DFT results

crystal; case; method; remark; H − H(separated reactants) at 298 K [kJ mol⁻¹]
reactant complex of the gas-phase reaction HfCp2Cl2 + HOSiH2OSiH2OH → Hf(OSiH2OSiH2OH)Cp2Cl + HCl; "singlet; path: proton relay through the neighboring OH; second reactant: a molecular model of a pair of neighbouring silanols; surface modeled: silica"; ωB97M-V//ωB97X-D3(BJ); not checked against measurements; -46.0
the reactant complex of the gas-phase reaction Hf(N(CH3)2)3Cp + HOSiH2OSiH2OH → Hf(OSiH2OSiH2OH)(N(CH3)2)3 + CpH; "singlet; second reactant: a molecular model of a pair of neighbouring silanols; surface modeled: silica"; PBE0-D3(BJ)//ωB97X-D3(BJ); not checked against measurements; -77.0
an intermediate of the gas-phase ligand exchange MoOCl3 + BH3 → MoH(O)Cl2 + BH2Cl; doublet, with both the old and the new bonds; PBE0-D3(BJ)//ωB97X-D3(BJ); not checked against measurements; -112.5
product complex of the gas-phase ligand exchange Al(CH3CH(CH3)O)(CH3)2 + Zn(C2H5)2 → Al(C2H5)(CH3)2 + Zn(CH3CH(CH3)O)(C2H5); spin singlet; r2SCAN-D4//ωB97X-D3(BJ); not checked against measurements; -92.6
the product complex of the gas-phase ligand exchange PtF6 + AlCl3 → PtClF5 + AlCl2F; triplet; r2SCAN-D4//ωB97X-D3(BJ); "not checked against measurements; strong spin-orbit coupling is left out"; -229.2
pre-reactive complex for gas-phase ligand exchange between WF6 and Al(C2H5)3 to form W(C2H5)F5 and Al(C2H5)2F; spin singlet; r2SCAN-D4//ωB97X-D3(BJ); not checked against measurements; -22.6
the reactant complex of the gas-phase oxygen transfer RhCl(CO)2 + N2O → RhOCl(CO)2 + N2; singlet; r2SCAN-D4//ωB97X-D3(BJ); not checked against measurements; -64.8
product complex of the gas-phase reaction SiCl3(CH2CH2CH3) + Si(OH)3(Si(OH)3) → Si(OH)3(SiCl2(CH2CH2CH3)) + SiCl(OH)3; "singlet; second reactant: a molecular model of an oxygen vacancy, which is an Si-Si bond; surface modeled: silica"; PBE0-D3(BJ)//ωB97X-D3(BJ); not checked against measurements; -70.8
the reactant complex of the gas-phase ligand exchange Ni(acac)2 + AlCl3 → Ni(acac)Cl + Al(acac)Cl2; "triplet; acac: acetylacetonate"; PBE0-D3(BJ)//ωB97X-D3(BJ); "not checked against measurements; a ground state's spin is unsure"; -162.6
product-side complex on the gas-phase silylation pathway from HfCl4 + SiHCl3 to Hf(SiCl3)Cl3 + HCl; spin singlet; ωB97M-V//ωB97X-D3(BJ); not checked against measurements; 160.7
initial complex formed between InCl3 and HI in the gas phase before protolytic cleavage to InCl2I and HCl; spin singlet; PW6B95-D3(BJ)//ωB97X-D3(BJ); not checked against measurements; -31.3
entrance-channel complex of the gas-phase MoOCl3 + BH3 → MoH(BH2O)Cl3 addition; spin doublet; r2SCAN-D4//ωB97X-D3(BJ); not checked against measurements; -104.4
pre-reactive complex in the gas-phase insertion reaction of InF3 with SiCl2 to give In(SiCl2F)F2; spin singlet; r2SCAN-D4//ωB97X-D3(BJ); not checked against measurements; -161.1
the reactant complex of the gas-phase ligand exchange IrH(CO)4 + AlCl3 → IrCl(CO)4 + AlHCl2; singlet; ωB97M-V//ωB97X-D3(BJ); not checked against measurements; -77.6
the reactant complex of the gas-phase ligand exchange MoO2Br2 + AlH(CH3)2 → MoH(O)2Br + Al(CH3)2Br; singlet; PBE0-D3(BJ)//ωB97X-D3(BJ); not checked against measurements; -86.3
the product complex of the gas-phase ligand exchange Ni(CH2CHCH2)Cp + SiH2Cl2 → NiHCp + SiHCl2CH2CHCH2; singlet; PW6B95-D3(BJ)//ωB97X-D3(BJ); not checked against measurements; -28.4
Al(CH3)2Cl·HN(CH3)2 adduct preceding gas-phase protolysis to Al(N(CH3)2)(CH3)2 and HCl; spin singlet; PBE0-D3(BJ)//ωB97X-D3(BJ); not checked against measurements; -134.0
reactant complex (RC) for MoOCl4 + Si(NH2)(OSiH3)3 → Mo(OSi(OSiH3)3)(NH2)Cl4 (gas phase); "singlet; second reactant: a molecular model of an amino group on oxide; surface modeled: silicon oxynitride"; PW6B95-D3(BJ)//ωB97X-D3(BJ); not checked against measurements; -66.7
reactant complex of the gas-phase abstraction Ru(EtCp)(dmpd) + OH → Ru(cyclo[C(CHCH3)CHCHCHCH])(dmpd) + H2O; "doublet; dmpd: 2,4-dimethylpentadienyl"; PW6B95-D3(BJ)//ωB97X-D3(BJ); not checked against measurements; -53.0
product complex of the gas-phase protolysis Ni(CH2CHCH2)Cp + CH3OH → Ni(CH3O)Cp + CH3CHCH2; spin singlet; ωB97M-V//ωB97X-D3(BJ); not checked against measurements; -3.3
the product complex of the gas-phase silylation ZrF4 + SiH4 → Zr(SiH3)F3 + HF; singlet; ωB97M-V//ωB97X-D3(BJ); not checked against measurements; 186.5
CH3CH2OH···Si(OCH3)(OSiH3)3 reactant complex on the gas-phase pathway to CH3OH + Si(OSiH3)3(OCH2CH3); "singlet; second reactant: a molecular model of a methoxy group; surface modeled: silica"; r2SCAN-D4//ωB97X-D3(BJ); not checked against measurements; -30.6
reactant complex of the gas-phase protolysis Pt(acac)2 + N2H4 → Pt(NH2NH)(acac) + Hacac; "singlet; Hacac: acetylacetone (enol), acac: acetylacetonate"; ωB97M-V//ωB97X-D3(BJ); not checked against measurements; -26.6
product complex of the gas-phase ligand exchange Ir(C2H4)2Cp + Al(CH3)3 → Ir(C2H4)2(CH3) + Al(CH3)2Cp; spin singlet; ωB97M-V//ωB97X-D3(BJ); not checked against measurements; 29.6
entrance-channel complex of the gas-phase RhCl(CO)2 + SiH3N(CH3)2 → Rh(N(CH3)2)(CO)2 + SiH3Cl exchange reaction; spin singlet; PW6B95-D3(BJ)//ωB97X-D3(BJ); not checked against measurements; -129.7
entrance-channel complex of the gas-phase MoO2I2 + CH3OH → MoO(CH3O)(OH)I2 addition; spin singlet; ωB97M-V//ωB97X-D3(BJ); not checked against measurements; -45.8
entrance-channel complex of the gas-phase MoO2Cl2 + N2H4 → MoO(NH2NH)(OH)Cl2 addition; spin singlet; PBE0-D3(BJ)//ωB97X-D3(BJ); not checked against measurements; -83.2
the reactant complex of the gas-phase reaction Hf(CH3)2Cp2 + Si(OH)(OSiH3)3 → Hf(OSi(OSiH3)3)(CH3)2Cp + CpH; "singlet; second reactant: a molecular model of a lone silanol; surface modeled: silica"; r2SCAN-D4//ωB97X-D3(BJ); not checked against measurements; -29.1
the reactant complex of the gas-phase ligand exchange MoO2F2 + BH3 → MoH(O)2F + BH2F; singlet; ωB97M-V//ωB97X-D3(BJ); not checked against measurements; -78.4
an intermediate of the gas-phase ligand exchange Ni(tmeda)Cl2 + AlH(CH3)2 → NiH(tmeda)Cl + Al(CH3)2Cl; "triplet, with both the old and the new bonds; tmeda: tetramethylethylenediamine"; PW6B95-D3(BJ)//ωB97X-D3(BJ); not checked against measurements; -138.9
WOCl3···SiH3Cl product complex formed by gas-phase abstraction from WOCl4 by SiH3; spin doublet; r2SCAN-D4//ωB97X-D3(BJ); "not checked against measurements; strong spin-orbit coupling is left out"; -169.6
the reactant complex of the gas-phase addition MoO2F2 + H2O → MoO(OH)2F2; singlet; r2SCAN-D4//ωB97X-D3(BJ); not checked against measurements; -49.7